gas-phase ligand exchange InCl3 + Si(CH3)3(N(CH3)2) → In(N(CH3)2)Cl2 + SiCl(CH3)3 by ωB97X-D3(BJ) => In-Cl distance (reacting bond in the first reactant) 2.28 Å, In-Cl Mayer bond order (reacting bond in the first reactant) 1.06, Hirshfeld charge on the In in the first reactant 0.67 e, Si-N distance (reacting bond in the second reactant) 1.74 Å, Si-N Mayer bond order (reacting bond in the second reactant) 1.07, Hirshfeld charge on the Si in the second reactant 0.41 e
breaking of the silicon-silicon bond in Si(SiH3)F2-SiH3 (a molecular model of silicon) by the HF2⁻ ion in water, 2 further explicit waters, etchant at 1 mol/L, associative path by ωB97M-V/C-PCM//B3LYP-D4 (remark: this method missed its lab check; the change with temperature is unreliable) => log10 of the Eyring rate per bond in s⁻¹ (80 °C, 1 mol/L of etchant) 3.4
β-Ga2O3 (space group C2/m), In on Ga's site next to In on Ga's site, charge 0, on the Ga site with 6 O at 1.94 to 2.07 Å, atom: O with 2 Ga at 1.86 to 2.06 Å and 2 In at 2.16 to 2.20 Å, 2.2 Å from the defect by DFT (r2SCAN) => Bader charge of O (ground state) -1.31 e, change in the Bader charge of O (from the perfect crystal) 0.00 e
clean Ta(110) surface, Ge atom (in GeH; bonded to H, and to 4 Ta of the surface) of reacted GeH4 (split into GeH (on Ta) and 3 × H (on Ta)), coverage 0.81 per nm² by r2SCAN+rVV10 (remark: other products may be lower) => bond length Ge-H 1.53 Å, shortest bond length Ge-Ta (to the surface) 2.56 Å, longest bond length Ge-Ta (to the surface) 2.92 Å, height above the adsorbate-free surface's top heavy atom 1.9 Å
gaseous NiCp(allyl), name: (allyl)(cyclopentadienyl)nickel by binary-encounter-Bethe (BEB) theory on G0W0 levels//ωB97X-D3(BJ) (remark: not checked against measurements) => electron-impact ionization rate coefficient (Maxwellian electrons, kT = 2 eV) 1.2e-15 m³/s, electron-impact ionization rate coefficient (Maxwellian electrons, kT = 3 eV) 7e-15 m³/s, electron-impact ionization rate coefficient (Maxwellian electrons, kT = 5 eV) 3.7e-14 m³/s, electron-impact ionization rate coefficient (Maxwellian electrons, kT = 10 eV) 1.7e-13 m³/s
V_O in a-In-Ga-Zn-O (In:Ga:Zn = 2:3:1), mean over sites by DD-PBE0 + transition-state theory with r2SCAN prefactors (remark: a learned potential made the glass; not checked against measurements; in r2SCAN it would probably ionise first at most sites; a larger cell would probably lower r2SCAN's barrier at most sites) => log10 of the lowest-barrier hop's rate per second (charge 0, the vacancy moves, at 100 °C) -11.9, log10 of the lowest-barrier hop's rate per second (charge 0, the vacancy moves, at 250 °C) -4.5, log10 of the lowest-barrier hop's rate per second (charge 0, the vacancy moves, at 400 °C) -0.4
ZnEt2 adsorbed on hydroxylated rutile SnO2(110), with 4.7 terminal OH and 4.7 bridging OH per nm², coverage 0.78 per nm², intact by r2SCAN+rVV10 (remark: the gap nearly closes, so it's sensitive to the cell and method; at best metastable, as a reacted form is lower in r2SCAN+rVV10) => net Bader charge on the adsorbate 0.01 e, vacuum level shift on adsorption 0.18 eV
Sn on W's site in amorphous Ru46W28N26, mean over sites by PBEsol on r2SCAN geometries (remark: not checked against measurements; a learned potential made the glass; only 2 sites gave a value; sites were chosen for an easy hop of the host's atom) => barrier to hop into a neighbouring W vacancy 1.65 eV